{"formula": "Sb₈Se₉", "sg": "R3̄m", "xc": "r²SCAN+rVV10", "interband ε2 (0.5 eV)": 9.3, "interband ε2 (0.75 eV)": 9.7, "interband ε2 (1 eV)": 12, "interband ε2 (1.25 eV)": 16, "interband ε2 (1.5 eV)": 20, "interband ε2 (2 eV)": 31}
{"formula": "Ba₂Pd₄AuBi₃", "sg": "P4̄m2", "xc": "r²SCAN+rVV10", "interband ε2 (0.5 eV)": 56, "interband ε2 (0.75 eV)": 37, "interband ε2 (1 eV)": 21, "interband ε2 (1.25 eV)": 15, "interband ε2 (1.5 eV)": 13, "interband ε2 (2 eV)": 12}
{"formula": "Ti₂PtGa₂", "sg": "P4/mbm", "xc": "r2SCAN", "interband ε2 (0.5 eV)": 29, "interband ε2 (0.75 eV)": 32, "interband ε2 (1 eV)": 29, "interband ε2 (1.25 eV)": 28, "interband ε2 (1.5 eV)": 27, "interband ε2 (2 eV)": 24}
{"formula": "YMgZn", "sg": "Pnma", "xc": "r2SCAN", "interband ε2 (3 eV)": 12, "interband ε2 (5 eV)": 6.1}
{"formula": "Sr₆Au₂Ga", "sg": "Fmmm", "xc": "r²SCAN+rVV10", "interband ε2 (0.5 eV)": 82, "interband ε2 (0.75 eV)": 31, "interband ε2 (1 eV)": 19, "interband ε2 (1.25 eV)": 17, "interband ε2 (1.5 eV)": 15, "interband ε2 (2 eV)": 10}
{"formula": "ScGe₂", "sg": "Cmcm", "xc": "r2SCAN", "interband ε2 (0.5 eV)": 67, "interband ε2 (0.75 eV)": 45, "interband ε2 (1 eV)": 33, "interband ε2 (1.25 eV)": 25, "interband ε2 (1.5 eV)": 27, "interband ε2 (2 eV)": 17}
{"formula": "ScZrMnNi₃", "sg": "R3m", "xc": "r2SCAN", "interband ε2 (0.5 eV)": 54, "interband ε2 (0.75 eV)": 61, "interband ε2 (1 eV)": 44, "interband ε2 (1.25 eV)": 36, "interband ε2 (1.5 eV)": 38, "interband ε2 (2 eV)": 22}
{"formula": "Co2NiZnN", "sg": "P4/mmm", "xc": "r2SCAN", "interband ε2 (0.5 eV)": 37, "interband ε2 (0.75 eV)": 32, "interband ε2 (1 eV)": 20, "interband ε2 (1.25 eV)": 18, "interband ε2 (1.5 eV)": 17, "interband ε2 (2 eV)": 19}
{"formula": "Y₅Ni₂Ge", "sg": "I4/mcm", "xc": "r2SCAN", "interband ε2 (0.5 eV)": 66, "interband ε2 (0.75 eV)": 44, "interband ε2 (1 eV)": 36, "interband ε2 (1.25 eV)": 28, "interband ε2 (1.5 eV)": 21, "interband ε2 (2 eV)": 17}
{"formula": "Sc2RuIn3", "sg": "P63/mmc", "xc": "r2SCAN", "interband ε2 (3 eV)": 10, "interband ε2 (5 eV)": 10}
{"formula": "CaMgBi₂", "sg": "I4/mmm", "xc": "r²SCAN+rVV10", "interband ε2 (3 eV)": 23, "interband ε2 (5 eV)": 7.0}
{"formula": "Hf₄Zn₂In₅", "sg": "P2/m", "xc": "r2SCAN", "interband ε2 (3 eV)": 18, "interband ε2 (5 eV)": 10}
{"formula": "MoZn3", "sg": "Cmmm", "xc": "r2SCAN", "interband ε2 (3 eV)": 16, "interband ε2 (5 eV)": 12}
{"formula": "BaYS₂", "sg": "R3̄m", "xc": "r²SCAN+rVV10", "interband ε2 (0.5 eV)": 6.9, "interband ε2 (0.75 eV)": 2.8, "interband ε2 (1 eV)": 1.6, "interband ε2 (1.25 eV)": 1.0, "interband ε2 (1.5 eV)": 0.67, "interband ε2 (2 eV)": 0.44}
{"formula": "Ca2Ir2ZnGe3", "sg": "Cm", "xc": "r2SCAN", "interband ε2 (0.5 eV)": 56, "interband ε2 (0.75 eV)": 40, "interband ε2 (1 eV)": 30, "interband ε2 (1.25 eV)": 24, "interband ε2 (1.5 eV)": 21, "interband ε2 (2 eV)": 13}
{"formula": "ZrNiAl₂", "sg": "Pnma", "xc": "r2SCAN", "interband ε2 (3 eV)": 13, "interband ε2 (5 eV)": 11}